Within DD-RSH-CAM, Zn-site Ni in Mg1 Se2 Zn1 [P-4m2, No. 115] (alloy with an ordered atomic arrangement) is found to have a distance from the Ni atom to its nearest neighbour, Se (charge 0) of 2.48 Å and a displacement of the Ni atom from the lattice site (charge 0) of 0.10 Å.